Computed values

- BaHfF6 in Cmme, holes: r2SCAN with spin–orbit coupling Seebeck coefficient S at T = 600 K and doping concentration 1e+18 cm⁻³ 799 μV/K, Seebeck coefficient S at T = 600 K and doping concentration 1e+19 cm⁻³ 601 μV/K, Seebeck coefficient S at T = 600 K and doping concentration 1e+20 cm⁻³ 403 μV/K, Seebeck coefficient S at T = 600 K and doping concentration 1e+21 cm⁻³ 214 μV/K
- Ba4Bi3SbO12 in C2/m, electrons: r2SCAN with spin–orbit coupling (remark: The undoped crystal's own electrons and holes change the coefficient by 10 μV/K or more up to 10¹⁸ per cm³ at 900 K, and the second set's often at heavier doping and lower temperature too. Those values hang on the gap, and on giving electrons and holes the same relaxation time. r2SCAN usually makes a gap too narrow. HSE06 gives these bands a gap of 1.33 eV) Seebeck coefficient S at T = 600 K and doping concentration 1e+18 cm⁻³ -563 μV/K, Seebeck coefficient S at T = 600 K and doping concentration 1e+19 cm⁻³ -370 μV/K, Seebeck coefficient S at T = 600 K and doping concentration 1e+20 cm⁻³ -200 μV/K, Seebeck coefficient S at T = 600 K and doping concentration 1e+21 cm⁻³ -66 μV/K
- TaZrScO6 in #102, n-type carriers: HSE06 with spin–orbit coupling Seebeck coefficient S at T = 600 K and doping concentration 1e+18 cm⁻³ -766 μV/K, Seebeck coefficient S at T = 600 K and doping concentration 1e+19 cm⁻³ -568 μV/K, Seebeck coefficient S at T = 600 K and doping concentration 1e+20 cm⁻³ -370 μV/K, Seebeck coefficient S at T = 600 K and doping concentration 1e+21 cm⁻³ -179 μV/K
- PbAgTb in #186, n-type carriers: r2SCAN with spin–orbit coupling (remark: The undoped crystal's own electrons and holes change the coefficient by 10 μV/K or more up to 10²¹ per cm³ at 300 K, up to 10²¹ at 600 K and up to 10²¹ at 900 K, and the second set's often at heavier doping and lower temperature too. Those values hang on the overlap, and on giving electrons and holes the same relaxation time. r2SCAN can close a real gap. In the DFT code and without spin-orbit coupling, HSE06 gives these bands no gap) Seebeck coefficient S at T = 600 K and doping concentration 1e+18 cm⁻³ -28 μV/K, Seebeck coefficient S at T = 600 K and doping concentration 1e+19 cm⁻³ -28 μV/K, Seebeck coefficient S at T = 600 K and doping concentration 1e+20 cm⁻³ -29 μV/K, Seebeck coefficient S at T = 600 K and doping concentration 1e+21 cm⁻³ -31 μV/K
- Zn2ScSbO6 in R3, electrons: HSE06 with spin–orbit coupling Seebeck coefficient S at T = 600 K and doping concentration 1e+18 cm⁻³ -446 μV/K, Seebeck coefficient S at T = 600 K and doping concentration 1e+19 cm⁻³ -253 μV/K, Seebeck coefficient S at T = 600 K and doping concentration 1e+20 cm⁻³ -93 μV/K
- In6PtGe2O9 in #225, n-type carriers: r2SCAN with spin–orbit coupling Seebeck coefficient S at T = 600 K and doping concentration 1e+18 cm⁻³ -518 μV/K, Seebeck coefficient S at T = 600 K and doping concentration 1e+19 cm⁻³ -328 μV/K, Seebeck coefficient S at T = 600 K and doping concentration 1e+20 cm⁻³ -164 μV/K, Seebeck coefficient S at T = 600 K and doping concentration 1e+21 cm⁻³ -51 μV/K
- tribarium tungstate (Ba3WO6) in #225, positive charge carriers (holes): HSE06 with spin–orbit coupling Seebeck coefficient S at T = 600 K and doping concentration 1e+18 cm⁻³ 881 μV/K, Seebeck coefficient S at T = 600 K and doping concentration 1e+19 cm⁻³ 682 μV/K, Seebeck coefficient S at T = 600 K and doping concentration 1e+20 cm⁻³ 484 μV/K, Seebeck coefficient S at T = 600 K and doping concentration 1e+21 cm⁻³ 285 μV/K
- In2SrP2 in #194, positive charge carriers (holes): r2SCAN with spin–orbit coupling (remark: The undoped crystal's own electrons and holes change the coefficient by 10 μV/K or more up to 10¹⁸ per cm³ at 900 K, and the second set's often at heavier doping and lower temperature too. Those values hang on the gap, and on giving electrons and holes the same relaxation time. r2SCAN usually makes a gap too narrow. HSE06 gives these bands a gap of 1.03 eV) Seebeck coefficient S at T = 600 K and doping concentration 1e+18 cm⁻³ 424 μV/K, Seebeck coefficient S at T = 600 K and doping concentration 1e+19 cm⁻³ 233 μV/K, Seebeck coefficient S at T = 600 K and doping concentration 1e+20 cm⁻³ 84 μV/K
- Na2C6O4Br2·4H2O in #2, positive charge carriers (holes): r2SCAN with spin–orbit coupling Seebeck coefficient S at T = 600 K and doping concentration 1e+18 cm⁻³ 723 μV/K, Seebeck coefficient S at T = 600 K and doping concentration 1e+19 cm⁻³ 525 μV/K, Seebeck coefficient S at T = 600 K and doping concentration 1e+20 cm⁻³ 325 μV/K, Seebeck coefficient S at T = 600 K and doping concentration 1e+21 cm⁻³ 119 μV/K
- SnLa2S5 in #55, n-type carriers: HSE06 with spin–orbit coupling Seebeck coefficient S at T = 600 K and doping concentration 1e+18 cm⁻³ -398 μV/K, Seebeck coefficient S at T = 600 K and doping concentration 1e+19 cm⁻³ -216 μV/K, Seebeck coefficient S at T = 600 K and doping concentration 1e+20 cm⁻³ -83 μV/K
- NbScMg2O6 in #146, positive charge carriers (holes): r2SCAN with spin–orbit coupling Seebeck coefficient S at T = 600 K and doping concentration 1e+18 cm⁻³ 813 μV/K, Seebeck coefficient S at T = 600 K and doping concentration 1e+19 cm⁻³ 615 μV/K, Seebeck coefficient S at T = 600 K and doping concentration 1e+20 cm⁻³ 418 μV/K, Seebeck coefficient S at T = 600 K and doping concentration 1e+21 cm⁻³ 229 μV/K
- SbO(AsO4) in P212121, holes: HSE06 with spin–orbit coupling (remark: The holes are so heavy that they may hop rather than move in bands, which the calculation assumes) Seebeck coefficient S at T = 600 K and doping concentration 1e+18 cm⁻³ 793 μV/K, Seebeck coefficient S at T = 600 K and doping concentration 1e+19 cm⁻³ 595 μV/K, Seebeck coefficient S at T = 600 K and doping concentration 1e+20 cm⁻³ 396 μV/K, Seebeck coefficient S at T = 600 K and doping concentration 1e+21 cm⁻³ 192 μV/K